bare rutile SnO2(110), band of the Sn-Cl stretch of Cl bonded to Sn (one mode per cell) at the reacting site after the step HfCl4 → HfCl3* + Cl*, 1.3 nm² cell / DFT-PBEsol (remark: not checked against measurements; the product may have lower forms; less sure, as it couples to atoms that were held) / integrated IR absorption intensity per cell, polarised along the surface normal 14 km/mol